r²SCAN with HSE06 band edges run on CaSb10O10S6 (C2/c), O vacancy, site 8f at 0.02 0.17 0.48, in the growth that favours it most (remark: further charges may be stable; The perfect crystal gains by a distortion that a defect or a carrier set off in another calculation, so it is probably unstable at 0 K, and these numbers are for the undistorted form) finished: defect formation energy at the valence band maximum (q = +2) = -1.18 eV, defect formation energy at the valence band maximum (q = +1) = 0.14 eV, defect formation energy at the valence band maximum (q = 0) = 1.18 eV
r2SCAN run on Ce1 Ga6 Ni1 (001) (P4/mmm), outermost layer a half-occupied layer of Ce, subsurface Ga finished: half the trace of the surface stress tensor (tensile positive) = 2.6 N/m
r²SCAN+U run on pyrochlore Lu2V2O7 (Fd-3m), neutral Lu vacancy defect, Lu-rich finished: E_f = 8.3 eV
HSE06 run on Ag2 Al1 In1 Te4 (I-4), In-on-Ag antisite, Wyck. 2a, frac. coords. 0 0 0 (remark: further charges may be stable) finished: charge-state transition level (2+/0) referenced to the VBM = 0.95 eV, charge-state transition level (2+/0) under the CBM = 0.57 eV
r²SCAN+rVV10 run on Cr1 Mn1 S4 (P2/m) finished: formation energy per atom = -0.8 eV atom⁻¹
r²SCAN+rVV10 with HSE06 band edges run on Ba1 Hg1 Se2 (Pmc2_1), Eu substitutional on Hg, 2b position, fractional coordinates 0.5, 0.14, 0.51 finished: number of unpaired electrons per defect of charge +1 = 6, number of unpaired electrons per defect of charge 0 = 7
r2SCAN run on MgMn2Se3 (Immm), (010) surface, ending in MgMn2Se3 over MgMn2Se3, from the bulk band edges finished: CBM depth below vacuum = 3.1 eV
r2SCAN run on GaAl7O12 (R-3), (01-12) surface, ending in half a plane of O over 4 O and GaAl3 finished: surface formation energy = 2.2 J/m^2